Calculated properties

crystal & symmetry & experimental value & method & G [GPa] & elastic modulus [GPa] & ν & volumetric mass density [g/cm3] & bulk modulus B [GPa] & elastic anisotropy index Aᵁ \\
\hline
TbCo2Si2 & #139 & - & DFT (r2SCAN) & 109 & 265 & 0.22 & 7.64 & 158 & 0.22 \\
Sr6Ga2RuO12 & #12 & - & DFT (r2SCAN) & 66.6 & 169 & 0.27 & 5.58 & 123 & 0.04 \\
La4MgIn12 & #229 & - & DFT (r2SCAN) & 23.8 & 62.2 & 0.31 & 7.09 & 54.6 & 0.18 \\
BiHfSbO6 & #163 & - & DFT (r2SCAN) & 65.8 & 171 & 0.30 & 8.07 & 135 & 0.61 \\
Sc3CF3 & #148 & - & r2SCAN+rVV10 & 42.8 & 109 & 0.27 & 3.71 & 51.8 & 6.3 \\
Hf2MoCr3 & #166 & - & DFT (r2SCAN) & 60.0 & 152 & 0.27 & 10.6 & 107 & 0.06 \\
La3MgAlS7 & #173 & - & DFT (r2SCAN) & 31.0 & 79.0 & 0.28 & 4.13 & 57.8 & 0.73 \\
Ca3Ga3Al & #12 & - & DFT (r2SCAN) & 30.8 & 75.8 & 0.23 & 3.49 & 47.0 & 0.44 \\
Hf5MnCo4 & #123 & - & DFT (r2SCAN) & 81.5 & 208 & 0.28 & 12.4 & 156 & 0.08 \\
La2ScZrAs4 & #10 & - & DFT (r2SCAN) & 53.5 & 133 & 0.25 & 6.03 & 87.3 & 0.77 \\
Fe6Ge2Si & #189 & - & DFT (r2SCAN) & 67.7 & 180 & 0.33 & 7.72 & 172 & 0.43 \\
Mo3Fe3C & #227 & - & DFT (r2SCAN) & 113 & 292 & 0.29 & 8.87 & 228 & 0.05 \\
Rb2Sc2Bi2S & #139 & - & r2SCAN+rVV10 & 17.9 & 44.9 & 0.26 & 5.17 & 27.8 & 3.6 \\
Heusler Co2TiSn & #225 & density 8.49 g/cm³ (AlCu2Mn type, X-ray density) & DFT (r2SCAN) & 91.7 & 234 & 0.27 & 8.50 & 172 & 0.39 \\
C10H20Br2GeS4 & P2/c & - & r2SCAN+rVV10 & 3.8 & 10.2 & 0.35 & 2.00 & 11.6 & 3.5 \\
ZrFe6P4 & #187 & - & DFT (r2SCAN) & 114 & 273 & 0.20 & 6.97 & 152 & 0.01 \\